Simulation summary

Formula  Case  Functional  Remark  Result
free pair of neutral sulfur and yttrium atoms  b = 0 trajectory on the lowest electronic state found, as a function of relative translational energy  scalar-relativistic ωB97M-V  not checked against measurements  distance of closest approach (at 1000 eV) 0.531 Å; distance of closest approach (at 3000 eV) 0.3571 Å
free pair of neutral silicon and chromium atoms  b = 0 trajectory on the lowest electronic state found, as a function of relative translational energy  scalar-relativistic ωB97M-V  not checked against measurements  distance of closest approach (at 1 eV) 1.752 Å; distance of closest approach (at 3 eV) 1.618 Å; distance of closest approach (at 10 eV) 1.395 Å; distance of closest approach (at 30 eV) 1.159 Å; distance of closest approach (at 100 eV) 0.908 Å; distance of closest approach (at 300 eV) 0.674 Å
free pair of neutral calcium and molybdenum atoms  b = 0 trajectory on the lowest electronic state found, as a function of relative translational energy  scalar-relativistic r2SCAN  not checked against measurements  distance of closest approach (at 1 eV) 2.108 Å; distance of closest approach (at 3 eV) 1.824 Å; distance of closest approach (at 10 eV) 1.555 Å; distance of closest approach (at 30 eV) 1.319 Å; distance of closest approach (at 100 eV) 1.041 Å; distance of closest approach (at 300 eV) 0.807 Å
an isolated pair of neutral Zn and Nb atoms  lowest electronic state found, head-on collision, by centre-of-mass energy  scalar-relativistic Hartree-Fock  not checked against measurements  distance of closest approach (at 1000 eV) 0.609 Å; distance of closest approach (at 3000 eV) 0.4301 Å
an isolated pair of neutral Na and S atoms  lowest electronic state found, head-on collision, by centre-of-mass energy  scalar-relativistic MP2  not checked against measurements  distance of closest approach (at 1000 eV) 0.3727 Å; distance of closest approach (at 3000 eV) 0.2286 Å
an isolated pair of neutral Se and Cs atoms  lowest electronic state found, head-on collision, by centre-of-mass energy  scalar-relativistic ωB97M-V  not checked against measurements  distance of closest approach (at 1 eV) 2.166 Å; distance of closest approach (at 3 eV) 2.045 Å; distance of closest approach (at 10 eV) 1.812 Å; distance of closest approach (at 30 eV) 1.538 Å; distance of closest approach (at 100 eV) 1.221 Å; distance of closest approach (at 300 eV) 0.937 Å
P + P system (two neutral atoms in free space)  b = 0 trajectory on the lowest electronic state found, as a function of relative translational energy  scalar-relativistic Hartree-Fock  not checked against measurements  distance of closest approach (at 1 eV) 1.574 Å; distance of closest approach (at 3 eV) 1.508 Å; distance of closest approach (at 10 eV) 1.369 Å; distance of closest approach (at 30 eV) 1.177 Å; distance of closest approach (at 100 eV) 0.886 Å; distance of closest approach (at 300 eV) 0.629 Å
free pair of neutral calcium and antimony atoms  b = 0 trajectory on the lowest electronic state found, as a function of relative translational energy  scalar-relativistic CCSD(T)  not checked against measurements  distance of closest approach (at 1000 eV) 0.606 Å; distance of closest approach (at 3000 eV) 0.413 Å
free pair of neutral silicon and sulfur atoms  b = 0 trajectory on the lowest electronic state found, as a function of relative translational energy  scalar-relativistic ωB97M-V  not checked against measurements  distance of closest approach (at 1 eV) 1.461 Å; distance of closest approach (at 3 eV) 1.421 Å; distance of closest approach (at 10 eV) 1.320 Å; distance of closest approach (at 30 eV) 1.151 Å; distance of closest approach (at 100 eV) 0.874 Å; distance of closest approach (at 300 eV) 0.625 Å
free pair of neutral nitrogen and iridium atoms  b = 0 trajectory on the lowest electronic state found, as a function of relative translational energy  scalar-relativistic PBE0  not checked against measurements; lacks spin-orbit coupling, which matters here  distance of closest approach (at 1 eV) 1.277 Å; distance of closest approach (at 3 eV) 1.244 Å; distance of closest approach (at 10 eV) 1.163 Å; distance of closest approach (at 30 eV) 1.035 Å; distance of closest approach (at 100 eV) 0.849 Å
an isolated pair of neutral Li and Tl atoms  lowest electronic state found, head-on collision, by centre-of-mass energy  scalar-relativistic MP2  not checked against measurements  distance of closest approach (at 300 eV) 0.561 Å; distance of closest approach (at 1000 eV) 0.3645 Å
free pair of neutral cobalt and tantalum atoms  b = 0 trajectory on the lowest electronic state found, as a function of relative translational energy  scalar-relativistic MP2  not checked against measurements; lacks spin-orbit coupling, which matters here  distance of closest approach (at 100 eV) 1.033 Å
free pair of neutral lithium and cesium atoms  b = 0 trajectory on the lowest electronic state found, as a function of relative translational energy  scalar-relativistic r2SCAN  not checked against measurements  distance of closest approach (at 1000 eV) 0.3445 Å; distance of closest approach (at 3000 eV) 0.2094 Å
free pair of neutral aluminum and niobium atoms  b = 0 trajectory on the lowest electronic state found, as a function of relative translational energy  scalar-relativistic PBE0  not checked against measurements  distance of closest approach (at 1 eV) 1.923 Å; distance of closest approach (at 3 eV) 1.781 Å; distance of closest approach (at 10 eV) 1.544 Å; distance of closest approach (at 30 eV) 1.290 Å; distance of closest approach (at 100 eV) 1.010 Å; distance of closest approach (at 300 eV) 0.739 Å
free pair of neutral sodium and gallium atoms  b = 0 trajectory on the lowest electronic state found, as a function of relative translational energy  scalar-relativistic MP2  not checked against measurements  distance of closest approach (at 1 eV) 2.083 Å; distance of closest approach (at 3 eV) 1.803 Å; distance of closest approach (at 10 eV) 1.432 Å; distance of closest approach (at 30 eV) 1.136 Å; distance of closest approach (at 100 eV) 0.876 Å; distance of closest approach (at 300 eV) 0.657 Å
free pair of neutral strontium and zirconium atoms  b = 0 trajectory on the lowest electronic state found, as a function of relative translational energy  scalar-relativistic PBE0  not checked against measurements  distance of closest approach (at 1 eV) 2.253 Å; distance of closest approach (at 3 eV) 2.033 Å; distance of closest approach (at 10 eV) 1.745 Å; distance of closest approach (at 30 eV) 1.476 Å; distance of closest approach (at 100 eV) 1.176 Å; distance of closest approach (at 300 eV) 0.908 Å
free pair of neutral selenium and osmium atoms  b = 0 trajectory on the lowest electronic state found, as a function of relative translational energy  scalar-relativistic PBE0  not checked against measurements  distance of closest approach (at 300 eV) 0.916 Å; distance of closest approach (at 1000 eV) 0.679 Å; distance of closest approach (at 3000 eV) 0.503 Å
free pair of neutral cobalt and cadmium atoms  b = 0 trajectory on the lowest electronic state found, as a function of relative translational energy  scalar-relativistic PBE0  not checked against measurements  distance of closest approach (at 1000 eV) 0.610 Å; distance of closest approach (at 3000 eV) 0.4375 Å
an isolated pair of neutral Ir atoms  lowest electronic state found, head-on collision, by centre-of-mass energy  scalar-relativistic CCSD(T)  not checked against measurements; lacks spin-orbit coupling, which matters here  distance of closest approach (at 3 eV) 1.744 Å; distance of closest approach (at 10 eV) 1.617 Å; distance of closest approach (at 30 eV) 1.446 Å; distance of closest approach (at 100 eV) 1.223 Å; distance of closest approach (at 300 eV) 1.006 Å
free pair of neutral oxygen and arsenic atoms  b = 0 trajectory on the lowest electronic state found, as a function of relative translational energy  scalar-relativistic CCSD(T)  not checked against measurements  distance of closest approach (at 1 eV) 1.280 Å; distance of closest approach (at 3 eV) 1.242 Å; distance of closest approach (at 10 eV) 1.152 Å; distance of closest approach (at 30 eV) 1.017 Å; distance of closest approach (at 100 eV) 0.819 Å; distance of closest approach (at 300 eV) 0.603 Å
free pair of neutral chlorine and strontium atoms  b = 0 trajectory on the lowest electronic state found, as a function of relative translational energy  scalar-relativistic LDA  not checked against measurements  distance of closest approach (at 1 eV) 1.833 Å; distance of closest approach (at 3 eV) 1.763 Å; distance of closest approach (at 10 eV) 1.601 Å; distance of closest approach (at 30 eV) 1.362 Å; distance of closest approach (at 100 eV) 1.056 Å; distance of closest approach (at 300 eV) 0.790 Å
free pair of neutral yttrium and barium atoms  b = 0 trajectory on the lowest electronic state found, as a function of relative translational energy  scalar-relativistic MP2  not checked against measurements  distance of closest approach (at 3000 eV) 0.504 Å
an isolated pair of neutral H and Zn atoms  lowest electronic state found, head-on collision, by centre-of-mass energy  scalar-relativistic MP2  not checked against measurements  distance of closest approach (at 1 eV) 1.153 Å; distance of closest approach (at 3 eV) 1.036 Å; distance of closest approach (at 10 eV) 0.846 Å; distance of closest approach (at 30 eV) 0.637 Å; distance of closest approach (at 100 eV) 0.4286 Å; distance of closest approach (at 300 eV) 0.2843 Å
free pair of neutral chlorine and zirconium atoms  b = 0 trajectory on the lowest electronic state found, as a function of relative translational energy  scalar-relativistic r2SCAN  not checked against measurements  distance of closest approach (at 300 eV) 0.795 Å; distance of closest approach (at 1000 eV) 0.540 Å; distance of closest approach (at 3000 eV) 0.3687 Å